Calculated properties

Zn substituting for Cu at the (211) twin boundary in θ-CuAl2 (1.36 solute atoms per nm²) was studied in r2SCAN (remark: not checked against measurements; may include another fault beside the boundary), where its segregation energy relative to the equivalent site in bulk CuAl2 (negative if bound), most stable site equals -0.19 eV.